Calculated properties

We ran HSEsol on trigonal Bi₂Mg₂Ba (#164) and found that its theoretical Eg^dir is 1.14 eV, its theoretical SOC-corrected band gap is 0.50 eV, its crystallographic density Dx is 6.03 g/cc and its ΔE vs. competing phases is -97 meV atom⁻¹. In experiments on Bi2Mg2Ba (P-3m1), the density is 5.95 g/cm³ (Al2CaSi2 type, X-ray density).

We ran HSE06 on tetragonal NaOH (#109) and found that its theoretical Eg^dir is 5.50 eV.

We ran r2SCAN+rVV10 on rhombohedral Mn₄As₂Te (#160) and found that its magnetization M is 0.00 μ_B/atom.

When tetragonal Os₂LaRbO₇ (#123) is calculated with r2SCAN, the theoretical bandgap energy is 0.63 eV.